DFT results

MnPdSrSiGe (space group No. 5) was studied in HISS (remark: doubtful), where its cell volume per atom equals 19.7 A^3/atom.
Zn2CdS3 (space group No. 9) was studied in LDA, where its cell volume per atom equals 20.4 A^3/atom.
Within PET-OMAD-S (machine-learned potential), SnCd4S5 (space group No. 139) (at a pressure of 0.5 GPa) is found to have a cell volume per atom of 20.3 A^3/atom.
CsRbNaAlH6 (space group F-43m) was studied in r2SCAN, where its cell volume per atom equals 15.1 A^3/atom.